ordered Sn0.3125Ge0.5625Si0.125 in Cm, no. 8 by GAM => density of states within about 0.4 eV of the Fermi level 0.079 states/eV per atom
Pt2BiSb in P-6m2, no. 187, neutral antisite Bi on the Sb sublattice, 32-atom cell by DFT-HSE06 => density of states within about 0.4 eV of the Fermi level 0.424 states/eV per atom
Zr3PdCu2Al3 in P31m, no. 157 by r²SCAN+rVV10 => density of states within about 0.4 eV of the Fermi level 0.500 states/eV per atom
Sn4SbP2 in R-3m, no. 166, Al incorporated on the Sn sublattice (6-fold site), 1 in 16 by DFT-r2SCAN => density of states within about 0.4 eV of the Fermi level 0.340 states/eV per atom
SrZn2 in P6_3/mmc, no. 194 by HSEsol => density of states within about 0.4 eV of the Fermi level 0.437 states/eV per atom
Pt6Ni5P in Immm by DFT-r2SCAN => density of states within about 0.4 eV of the Fermi level 0.948 states/eV per atom, spin polarisation near the Fermi level -61.77 %, largest spin moment on one atom 0.937 μB
La5Ag2In in I4/mcm, no. 140 by DFT-HSE06 => density of states within about 0.4 eV of the Fermi level 0.996 states/eV per atom
NbMo2ReS8 in Pmm2, no. 25, I incorporated on the S sublattice (next to 1 Mo and 2 Nb), 1 in 16 by optB88-vdW => density of states within about 0.4 eV of the Fermi level 0.323 states/eV per atom